SevenNet-0 (machine-learned potential) predicts that Ba3SrBi2O9 in P-3m1, No. 164 has a cell volume per atom of 17.5 Å³ per atom.